According to LDA, CsCuCdTe2 [Cmme] has a hole mass (harmonic mean over directions) of 0.738 m_e.
According to r2SCAN+D3(BJ)-ATM, rhombohedral Pd2V2C [R-3m, #166] has a volume of 12.3 Å³/atom.
At the r2SCAN+rVV10 level, monoclinic Sc2LaCs3S6 [Cm, #8] shows a formation energy of -2.10 eV/atom.
At the WC level, tetragonal Al2YLa [P4/mmm, #123] (remark: doubtful) shows a mean Fermi velocity of 4.402 10⁵ m/s.
At the HISS level, tetragonal HgLiNaSiSe4 [I-4, #82] shows a hole mass (harmonic mean over directions) of 1.107 m_e, a shear modulus (Hill average) of 12.02 GPa, a Young's modulus (Hill average) of 32.58 GPa, a highest zone-centre vibration of the computed cell of 454.1 cm⁻¹, an energy of mixing from Li2HgSiSe4 and Na2HgSiSe4 in the I-42m structure of 12.47 meV/atom and a Poisson's ratio (Hill average) of 0.355.
At the PBEsol level, tetragonal ordered SrMnSn0.75Ge0.25 [I4mm, #107] (remark: not the ground state; without LO-TO splitting) shows a highest zone-center phonon of 215 cm-1.
According to rVV10, Pb2In2STe4 [P-3m1] has a density of states within about 0.2 eV of the Fermi level of 0.128 states/eV per atom, a shear modulus (Hill average) of 5.51 GPa, a Young's modulus (Hill average) of 15.71 GPa, an elastic constant C11 of 56.68 GPa, an elastic constant C12 of 35.37 GPa and an elastic constant C13 of 24.93 GPa.
At the PBEsol level, tetragonal In2Au2Ba [I4/mmm, #139] shows a lowest optical phonon at the zone centre (negative if imaginary) of 50.40 cm⁻¹.